* Fe9Al2In10 (C2): HSE (remark: doubtful: it includes the strain energy of another functional's geometry) ΔH_mix relative to Fe3Al4 (C2/m) and Fe3In4 (C2/m) 20.06 meV per atom